Compound & Space group & System & Functional & Result \\
\hline
tetragonal O₂SnZn & P4mm & - & PBE0@PBE & calculated bandgap 2.9 eV \\
tetragonal bismuth oxyselenide (Bi₂O₂Se) & I4/mmm & -4.5% uniaxial strain along [001], other dimensions held & DFT-PBEsol & elastic strain energy 16.86 meV atom⁻¹; uniaxial stress (tension positive) -6.633 GPa \\
tetragonal NaNb₂O₆Sc & P4/mmm & - & MACE-MPA-0 (machine-learned potential) & average volume per atom 13 A^3/atom \\
tetragonal MgO₂Zn & P4̄m2 & -0.75% biaxial strain in the (001) plane & DFT-PBE & frequency of the lowest Γ-point optical mode (negative values denote imaginary frequencies) 177.4 cm-1; mean electronic dielectric constant ε∞ 3.761 \\